Simulation summary

formula & space group & method & result \\
\hline
TlYCo$_2$Cl$_8$ & R$\bar{3}$, no. 148 & DFT-HSE06 & maximum absolute site-projected moment within Co spheres 2.57 Bohr magnetons \\
BaGa$_2$Ge$_2$ & Cmcm, no. 63 & DFT-r2SCAN & enthalpy of formation -0.5 eV per atom \\
C$_{18}$H$_{12}$CrF$_6$ & P$\bar{1}$, no. 2 & r²SCAN+rVV10 & elastic constant C$_{44}$ 10.4 GPa; elastic constant C$_{55}$ 8.7 GPa; elastic constant C$_{66}$ 10.5 GPa; elastic constant C$_{14}$ -0.1 GPa; elastic constant C$_{15}$ -2.8 GPa; elastic constant C$_{16}$ -3.3 GPa \\
PaNBr & R$\bar{3}$m, no. 166 & r²SCAN+rVV10 & magnitude of C$_Q$(Br) 24.6 MHz; Br NQR frequency ν$_{NQR}$ (highest line) 12.3 MHz \\